Calculations on an O atom (neighbours Zn at 1.90 Å (which has 3 O), Zn at 1.93 Å (3 O), Zn at 1.99 Å (4 O), Zn at 2.08 Å (4 O); H at 2.29 Å; 1.85 Å from the defect) at an O vacancy holding one H (charge 0; as H on metal; the missing O was bonded to 1 Ga and 3 Zn; nearest metals Zn at 1.6 Å, Zn at 1.7 Å, Zn at 1.8 Å, Zn at 3.5 Å and Zn at 3.5 Å) in amorphous In-Ga-Zn oxide (In:Ga:Zn = 1:3:6) with LAK on r2SCAN geometries (remark: not checked against measurements; a learned potential made the glass; this form is never the stable one in HSE06) yield an isotropic component of the ¹⁷O hyperfine tensor of -48.2 MHz, a ¹⁷O hyperfine principal value (smallest in magnitude) of -29.3 MHz, a ¹⁷O hyperfine principal value (intermediate in magnitude) of -29.7 MHz and a ¹⁷O hyperfine tensor eigenvalue of greatest magnitude of -85.6 MHz.

With LAK on r2SCAN geometries, we obtain for an O atom (neighbours Zn at 2.02 Å (which has 4 O), In at 2.10 Å (5 O), In at 2.14 Å (4 O), In at 2.21 Å (5 O); 2.66 Å from the defect) at an O vacancy (charge +1; the missing O was bonded to 3 In; nearest metals In at 1.9 Å, In at 2.0 Å, In at 2.2 Å, Zn at 3.1 Å and In at 3.2 Å) in amorphous InGaZnO4 (remark: not checked against measurements; a learned potential made the glass; it may ionize in a larger cell; this form is never the stable one in HSE06) an isotropic component of the ¹⁷O hyperfine tensor of -86.0 MHz, a ¹⁷O hyperfine principal value (smallest in magnitude) of -72.0 MHz, a ¹⁷O hyperfine principal value (intermediate in magnitude) of -72.0 MHz and a ¹⁷O hyperfine tensor eigenvalue of greatest magnitude of -113 MHz.